compound & space group & system & functional & remark & surface energy [J/m2] \\
\hline
CoFePt2 (010) & Cm & 5.4 Å slab & GGA-PBEsol & - & 2.39 \\
Cu4Pt (101) & I4/mmm & 10.8 Å slab & r2SCAN+SOC & doubtful: it includes the strain energy of another functional's geometry & 1.87 \\